DFT results

1. cubic BTO, +1% [001] uniaxial strain: GLLB-SC me* 0.74 mₑ; vs measured: unstrained BaTiO3 (phase not stated): electron mass = 10 m_e (smallest effective mass, slightly oxygen-deficient)
2. lithium aluminum selenide (LiAlSe2) (R3m): PET-OMat-S (machine-learned potential) E_f -0.98 eV atom⁻¹
3. ordered Ge0.625Si0.375 (P3m1), pressure: 2 GPa: MACE-MPA-0 (machine-learned potential) V/N 21.7 A^3/atom
4. CrMoN2 (P3m1), under biaxial strain of -1.5% in the (0001) plane: PET-OMat-S (machine-learned potential) V/N 9.0 A^3/atom
5. Fe12Pt3Pd (I4/mmm), +2% strain along [001], no Poisson relaxation: GGA-PBEsol avg. NN distance rNN 2.589 angstrom, shortest Fe nearest-neighbour distance 2.588 angstrom, longest Fe bond length in the first coordination shell 2.631 angstrom
6. ordered Ge0.25Si0.75O2 (P3), -1.5% [1-100] uniaxial strain: GGA-PBEsol V/N 16.1 A^3/atom
7. ordered ZnS0.5Se0.5 (P-4m2): GGA-PBE static k value 10.1
8. Hf3Ge2 (P4/mbm), +1.2% [110] uniaxial strain: GGA-PBE N(E) within ~0.2 eV of EF 0.693 states/eV per atom
9. MgLaLuO4 (I4mm): r²SCAN V/N 12.6 A^3/atom
10. YHf2Ta (Pmm2), under biaxial strain of -1.6% in the (001) plane: DFT-LDA N(E) within ~0.2 eV of EF 1.075 states/eV per atom
11. wurtzite gallium(III) nitride (P6_3mc), under biaxial strain of +1.5% in the (0001) plane: PET-OMat-S (machine-learned potential) lowest Γ-point phonon frequency excluding acoustic modes (imaginary reported as negative) 147.8 cm-1
12. ordered ZnS0.875Se0.125 (P3m1): vdW-DF2 calculated energy gap 1.14 eV
13. RhSBr (Pmmn): rev-vdW-DF2 unit-cell parameter a 3.566 angstrom, b 4.630 angstrom, unit-cell edge length c 7.942 angstrom, density ρ 5.443 g/cm^3, avg. NN distance rNN 2.406 angstrom
14. SnGe2SiO8 (Imm2): rigid-ion Morse (force field) V/N 9.8 A^3/atom
15. Zr3TaAl2C2 (P3m1), +0.75% [0001] uniaxial strain: CHGNet 0.3.0 (machine-learned potential) V/N 16.6 A^3/atom
16. Sc2AlN3 (P-3m1), pressure: 3 GPa: SevenNet-l3i5 (machine-learned potential) lowest Γ-point phonon frequency excluding acoustic modes (imaginary reported as negative) 157.5 cm-1
17. Ir2Pb2O7 (Fd-3m): PET-OMat-S+D3(BJ) (machine-learned potential) V/N 12.6 A^3/atom
18. SrMgCl4 (R-3m): GGA-PBE lowest Γ-point phonon frequency excluding acoustic modes (imaginary reported as negative) -137.3 cm-1, orientationally averaged electronic relative permittivity εr,∞ 3.112, n_avg (long-wavelength limit, mean over directions) 1.764, birefringence n∥ − n⊥ relative to the optic axis -0.014
19. Ag11CuSn4 (Pmm2), under biaxial strain of -2.4% in the (001) plane: GGA-PBE unit-cell parameter a 4.680 angstrom, b 5.915 angstrom, unit-cell edge length c 10.80 angstrom, density ρ 9.582 g/cm^3, avg. NN distance rNN 2.909 angstrom, shortest Sn nearest-neighbour distance 2.912 angstrom
20. cubic SrTiO3 (Pm-3m), -0.8% uniaxial strain along [110]: GGA-PBEsol density ρ 5.187 g/cm^3, avg. NN distance rNN 2.100 angstrom, shortest Ti nearest-neighbour distance 1.941 angstrom, longest Ti bond length in the first coordination shell 1.950 angstrom, ⟨ε⊥⟩ 0.184 %; vs measured: unstrained SrTiO3 (cubic perovskite, Pm-3m): density = 5.14 g/cm³
21. GdAuAl3 (I4mm): PW91 max. atomic spin moment ms 6.951 Bohr magnetons
22. Sr2TaSnO6 (P4/mmm), at 2.5 GPa: GGA-PBEsol N(E) within ~0.2 eV of EF 0.185 states/eV per atom
23. Mg2CdZnO4 (P4mm), +1.6% strain along [110], no Poisson relaxation: MACE-MPA-0 (machine-learned potential) (remark: without LO-TO splitting) highest phonon wavenumber at q = 0 (without LO–TO splitting) 528 cm-1
24. Cs4BiSbCl12 (P-3m1): MACE-MPA-0 (machine-learned potential) incompressibility 6 GPa
25. Ag4In7Sb (R3m): SevenNet-0 (machine-learned potential) E_f -0.04 eV atom⁻¹
26. RuIn3 (P42/mnm), +3% uniaxial strain along [001]: PET-OMAD-S (machine-learned potential) E_strain 4.612 meV atom⁻¹, uniaxial stress σ (positive in tension) 2.253 GPa
27. In2AlAs3 (P3m1): GGA-PBEsol unit-cell parameter a 4.204 angstrom, unit-cell edge length c 10.29 angstrom, density ρ 5.073 g/cm^3, avg. NN distance rNN 2.540 angstrom, shortest In nearest-neighbour distance 2.601 angstrom, longest In bond length in the first coordination shell 2.638 angstrom
28. lithium hexafluoromanganate(IV) (Li2MnF6) (P-31c), non-spin-polarized: GGA-PBE unit-cell parameter a 4.979 angstrom, unit-cell edge length c 8.949 angstrom, density ρ 3.160 g/cm^3, avg. NN distance rNN 1.884 angstrom
29. ordered Mg0.125Zn0.875S (P3m1): GGA-PBE V/N 20.6 A^3/atom
30. Li2NbAsO6 (R3): SevenNet-l3i5 (machine-learned potential) elastic constant C44 15.67 GPa, VRH Poisson's ratio 0.314, polycrystalline longitudinal elastic wave velocity vl 5.405 km/s, transverse acoustic velocity vT in polycrystalline form 2.814 km/s, Debye temperature (elastic) 424.2 K
31. Pb2OF5 (C2/m): GGA-PBE hole effective mass mh* harmonically averaged over directions 1.372 mₑ
32. K2AgGaH6 (Fm-3m): GGA-PBEsol calculated energy gap 0.00 eV